{"formula": "NaAuF₄ (sodium tetrafluoroaurate)", "sg": "I4/mcm, No. 140", "case": "+2% equibiaxial strain in (110)", "measured": "unstrained NaAuF4 (KBrF4 type, I4/mcm): a = 5.64, c = 10.49 Å (X-ray powder diffraction), density 5.88 g/cm³ (powder, X-ray density)", "xc": "PBE", "a [Å]": 5.837, "unit-cell parameter c [Å]": 10.91, "crystal density [g/cm^3]": 5.292, "avg. NN distance r_NN [Å]": 2.061, "smallest first-neighbour distance of sodium [Å]": 2.534, "maximum distance from Na to its first-shell neighbors [Å]": 2.566}
{"formula": "ordered Ti₀.₇₅Zr₀.₂₅O₂", "sg": "Cmmm, No. 65", "case": "at the lattice parameters of Hf₃ZrO₈", "xc": "PW91", "calculated minimum direct band gap [eV]": 1.158}